AlCNbTi (space group P-6m2, #187) was studied in DFT-PBEsol, where its heat of formation equals -0.7 eV per atom.